Within r²SCAN, Zr2V2FeCo [Amm2] is found to have a worst-axis ρ0λ of 46.8 ×10⁻¹⁶ Ω m². Within r²SCAN, SrPdZnSn2 [P4/nmm] is found to have a worst-axis ρ0λ of 29.4 ×10⁻¹⁶ Ω m². Within r²SCAN, Mg5ZrAu6 [Immm] is found to have a worst-axis ρ0λ of 19.1 ×10⁻¹⁶ Ω m². Sc3Fe8Al [R3m] was studied in r²SCAN, where its worst-axis ρ0λ equals 44.4 ×10⁻¹⁶ Ω m². Within r²SCAN, LaRhPdSn2 [P21/m] is found to have a worst-axis ρ0λ of 32.3 ×10⁻¹⁶ Ω m². PbAlIrO6 [P-31c] was studied in r²SCAN, where its worst-axis ρ0λ equals 759 ×10⁻¹⁶ Ω m². Within r²SCAN, Ca3Cu3Si [C2/m] is found to have a worst-axis ρ0λ of 40.9 ×10⁻¹⁶ Ω m². Within r²SCAN, CaLa3In12 [P4/mmm] is found to have a worst-axis ρ0λ of 15.0 ×10⁻¹⁶ Ω m². Y2GaSi2 [P4/mbm] was studied in r²SCAN, where its worst-axis ρ0λ equals 21.9 ×10⁻¹⁶ Ω m². Within r²SCAN, ScHf [P-6m2] is found to have a worst-axis ρ0λ of 13.9 ×10⁻¹⁶ Ω m² and a current spin polarization of -17 %. MoPdPt [Pmmm] was studied in r²SCAN, where its worst-axis ρ0λ equals 17.8 ×10⁻¹⁶ Ω m². La3Rh2PtIn3 [P-62m] was studied in r²SCAN, where its worst-axis ρ0λ equals 35.9 ×10⁻¹⁶ Ω m². MnCu8 [I4/mmm] was studied in r²SCAN, where its worst-axis ρ0λ equals 11.3 ×10⁻¹⁶ Ω m². Ca2Pd [P-62m] was studied in r²SCAN, where its worst-axis ρ0λ equals 28.0 ×10⁻¹⁶ Ω m². Within r²SCAN, V5Al2 [C2/m] is found to have a worst-axis ρ0λ of 58.5 ×10⁻¹⁶ Ω m². Within r²SCAN, Nd2Co3Ge5 [Ibam] is found to have a worst-axis ρ0λ of 24.5 ×10⁻¹⁶ Ω m² and a current spin polarization of 22 %.